reaction Ru(CH3NC(CH2)NCH3)(Me-amd)(CO)2* → Ru(Me-amd)(CO)2* + CH3NC(CH2)NCH3* on Ru(10-11), Me-amd: N,N'-dimethylacetamidinate by optB88-vdW//rev-vdW-DF2 (remark: the same calculation in rev-vdW-DF2 missed its lab check) → intrinsic activation energy of the surface step, from the adsorbed reactant 0.66 eV